an α-In$_{2}$Se$_{3}$/α-In$_{2}$Se$_{3}$ bilayer (top layer fourfold side down, bottom layer fourfold side up) undergoing interlayer translation from AcBbA BcCaB to AcBbA CaAbC (at +4% biaxial strain, sites lettered from the bottom, anions in capitals) was studied in LDA (remark: not checked against measurements), where its shear DW energy (FK model) equals 0.744 eV/nm, its tensile domain wall energy γ$_{DW}$ from the Frenkel-Kontorova model equals 1.317 eV/nm and its Frenkel–Kontorova width of a tensile-type domain wall equals 4.81 nm. a pair of identically oriented H-MoTe$_{2}$ monolayers gliding over each other from AbA BcB to AbA CaC stacking (at -1% biaxial strain, sites lettered from the bottom, anions in capitals) was studied in optB86b-vdW (remark: not checked against measurements; sensitive to the choice of valence shells), where its shear DW energy (FK model) equals 0.925 eV/nm, its tensile domain wall energy γ$_{DW}$ from the Frenkel-Kontorova model equals 1.475 eV/nm and its Frenkel–Kontorova width of a tensile-type domain wall equals 5.54 nm. Within rev-vdW-DF2, a pair of identically oriented InSe monolayers undergoing interlayer slip from AbbA BccB to AbbA CaaC stacking (at +4% biaxial strain, sites lettered from the bottom, anions in capitals) (remark: not checked against measurements; sensitive to the choice of valence shells) is found to have a shear DW energy (FK model) of 0.675 eV/nm, a tensile domain wall energy γ$_{DW}$ from the Frenkel-Kontorova model of 1.055 eV/nm and a Frenkel–Kontorova width of a tensile-type domain wall of 4.57 nm. Within r2SCAN+rVV10, antiparallel BL HfSe$_{2}$ in the AbC AcB → AbC BaC sliding transition (at +2% biaxial strain, sites lettered from the bottom, anions in capitals) (remark: not checked against measurements) is found to have a shear DW energy (FK model) of 0.659 eV/nm, a tensile domain wall energy γ$_{DW}$ from the Frenkel-Kontorova model of 1.009 eV/nm and a Frenkel–Kontorova width of a tensile-type domain wall of 7.05 nm.